{"formula": "rocksalt CdS", "sg": "#225", "case": "biaxially strained by +2% in the (001) plane", "xc": "DFT-HSE06", "computed minimum vertical band gap [eV]": 2.355, "lab value": "unstrained CdS (wurtzite, P63mc): band gap 2.42 eV (at Γ)"}
{"formula": "AgCd5", "sg": "#187", "case": "using the Au5Ag cell parameters", "xc": "r2SCAN+rVV10", "remark": "doubtful", "density of states within about 0.2 eV of the Fermi energy [states/eV per atom]": 0.230}
{"formula": "InIrFeHf", "sg": "#216", "xc": "PET-OMat-S (machine-learned potential)", "min. optical phonon freq. at Γ (imag. as negative) [cm^-1]": 149.1}
{"formula": "LiAg2Si", "sg": "Fm-3m", "xc": "DFT-r2SCAN", "bulk resistivity at room temperature [μΩ cm]": 8.5}
{"formula": "Ti4Co3Cu", "sg": "Pmmm", "xc": "optB88-vdW", "remark": "doubtful: it includes the strain energy of another functional's geometry", "E_form [eV/atom]": -0.33}
{"formula": "awaruite (FeNi3)", "case": "biaxially strained by -1.2% in the (001) plane", "xc": "DFT-HSE06", "computed electronic band gap [eV]": 0.00}
{"formula": "Si7C", "sg": "#25", "case": "-1.6% [100] uniaxial strain", "xc": "HSE03", "computed electronic band gap [eV]": 0.00}
{"formula": "half-Heusler FeVSb", "case": "+1.5% [001] uniaxial strain", "xc": "GW (G0W0@PBEsol)", "computed electronic band gap [eV]": 0.41}
{"formula": "Hg4SSe2Te", "sg": "R3m", "xc": "PET-OMat-S (machine-learned potential)", "cell volume per atom [Å3/atom]": 31.3}
{"formula": "CaScPt2Ga2", "sg": "P-3m1", "xc": "DFT-PBEsol", "remark": "without LO-TO splitting", "ω_max(Γ) [cm^-1]": 237}
{"formula": "AlIn4PAs4", "sg": "#160", "xc": "DFT-r2SCAN", "remark": "without LO-TO splitting", "ω_max(Γ) [cm^-1]": 362}
{"formula": "half-Heusler NiMgSb", "xc": "DFT-HSE06", "remark": "doubtful: it includes the strain energy of another functional's geometry", "E_form [eV/atom]": -0.49}
{"formula": "Ag2RaSiS4", "sg": "I-42m", "xc": "r2SCAN+D3(BJ)", "min. optical phonon freq. at Γ (imag. as negative) [cm^-1]": 19.01, "relative permittivity εr (electronic contribution, averaged over directions)": 5.626, "long-wavelength index of refraction (isotropic average)": 2.372, "optical birefringence (extraordinary minus ordinary)": -0.175}
{"formula": "Al2LuSi2", "sg": "#164", "case": "biaxially strained by -1.6% in the (0001) plane", "xc": "mBEEF", "cell volume per atom [Å3/atom]": 18.7}
{"formula": "InAu3Sc4", "sg": "#166", "case": "at 4.5 GPa", "xc": "DFT (LDA)", "cell volume per atom [Å3/atom]": 18.2}
{"formula": "AlGa4N3O3", "sg": "Pmm2", "xc": "MS0", "remark": "doubtful", "hole conductivity effective mass (directional harmonic mean) [m0]": 2.167}
{"formula": "GaSc5N6", "sg": "#8", "xc": "DFT-PBEsol", "remark": "doubtful", "electron effective mass m* [m0]": 0.90}
{"formula": "GaIr2Y2", "sg": "#71", "xc": "DFT-r2SCAN", "cell volume per atom [Å3/atom]": 20.1}
{"formula": "HfNH", "sg": "#216", "xc": "DFT-HSE06", "cell volume per atom [Å3/atom]": 10.1}
{"formula": "Mg2C3", "sg": "#12", "case": "+1.2% [001] uniaxial strain", "xc": "DFT-r2SCAN", "E_strained − E_unstrained [meV/atom]": 0.384, "σ_uniaxial (tensile > 0) [GPa]": 0.935}
{"formula": "Ga2In2S3Se", "sg": "#160", "xc": "rVV10", "single-crystal elastic constant C13 [GPa]": 14.20, "single-crystal elastic constant C33 [GPa]": 42.17, "single-crystal elastic constant C44 [GPa]": 9.10, "Poisson's ratio (Voigt–Reuss–Hill average)": 0.282}
{"formula": "ordered Ir3Si0.5Ge0.5", "sg": "#121", "case": "+1.5% [001] uniaxial strain", "xc": "DFT-r2SCAN", "min. optical phonon freq. at Γ (imag. as negative) [cm^-1]": 58.87}
{"formula": "Mn2ZrO6", "sg": "#162", "case": "at 5 GPa", "xc": "DFT-r2SCAN", "remark": "not the ground state", "min. optical phonon freq. at Γ (imag. as negative) [cm^-1]": 206.2}
{"formula": "CrB-type YSi", "case": "biaxially strained by -1.5% in the (100) plane", "xc": "DFT-r2SCAN", "unit-cell parameter a [Å]": 4.327, "unit-cell parameter b [Å]": 10.41, "cell length c [Å]": 3.781, "density [g/cm^3]": 4.565, "average nearest-neighbour interatomic distance [Å]": 2.708, "shortest Si–neighbor distance in the first coordination shell [Å]": 2.466, "lab value": "YSi (Cmcm): a = 4.25, c = 3.83 Å (on the paper's own axes); unstrained YSi (Cmcm): density 4.53 g/cm³ (X-ray)"}
{"formula": "CeAu2In", "sg": "Fm-3m", "xc": "DFT-HSE06", "magnetization M [Bohr magnetons per atom]": 0.25}
{"formula": "Ni2GeO6", "sg": "#12", "xc": "DFT-HSE06", "computed electronic band gap [eV]": 2.73}
{"formula": "PbTe", "sg": "#194", "case": "biaxially strained by +2.4% in the (11-20) plane", "xc": "LC-ωPBE+SOC", "computed electronic band gap [eV]": 3.02, "lab value": "unstrained PbTe (Fm-3m): band gap 0.31 eV (direct)"}
{"formula": "ScSeF", "sg": "#12", "case": "biaxially strained by +2.25% in the (001) plane", "xc": "MACE-MPA-0+D3(BJ) (machine-learned potential)", "remark": "without LO-TO splitting", "ω_max(Γ) [cm^-1]": 337}
{"formula": "V3Fe", "sg": "Pm-3n", "case": "-2.25% biaxial strain in the (001) plane", "xc": "PET-OMat-S (machine-learned potential)", "cell volume per atom [Å3/atom]": 12.2}
{"formula": "V2MgO6", "sg": "#12", "xc": "N12", "relative permittivity εr (electronic contribution, averaged over directions)": 4.121, "long-wavelength index of refraction (isotropic average)": 2.030}
{"formula": "La4O", "sg": "Pm-3m", "case": "-2.4% biaxial strain in the (110) plane", "xc": "HISS", "computed electronic band gap [eV]": 0.00}
{"formula": "AlZn2Ti3", "sg": "#10", "xc": "DFT-PBEsol", "cell volume per atom [Å3/atom]": 15.1}